First-principles data

With transition-state theory with Eckart tunneling on PBE0-D3(BJ)//ωB97X-D3(BJ), we obtain for the gas-phase oxidative addition Mo(EtCp)2 + CH4 → MoH(EtCp)2(CH3) (remark: the same calculation in ωB97M-V missed its lab check on rates; needs a change of spin, so may be far slower; another path, which needs no crossing of spins, may set the rate; may be far slower at low pressure) a log10 of the high-pressure-limit rate constant (cm³ molecule⁻¹ s⁻¹) for the singlet pathway at 100 °C of -22.6, a log10 of the high-pressure-limit rate constant (cm³ molecule⁻¹ s⁻¹) for the singlet pathway at 200 °C of -20.9, a log10 of the high-pressure-limit rate constant (cm³ molecule⁻¹ s⁻¹) for the singlet pathway at 300 °C of -19.7 and a log10 of the high-pressure-limit rate constant (cm³ molecule⁻¹ s⁻¹) for the singlet pathway at 400 °C of -18.8.
Calculations on the N<sub>O</sub>–W<sub>In</sub> complex in InGaZnO<sub>4</sub> (P2/m) (Ga and Zn ordered in rows, charge +1, spin 1/2, on the In site with 6 O at a mean 2.19 Å and the O site with 1 Ga and 3 In at a mean 2.15 Å, about Cs symmetry, nucleus: Ga with 4 O at 1.88 to 2.08 Å and 1 N at 2.04 Å, 3.48 Å from the atom with the most spin) with HSE06 (remark: sensitive to the k-mesh; rough, as it's sensitive to the k-mesh; the isotropic part lacks core polarization) yield an isotropic hf interaction constant a of ⁶⁹Ga of 2.80 MHz and an axial hyperfine coupling constant b of ⁶⁹Ga (with A∥ = a + 2b) of -0.62 MHz.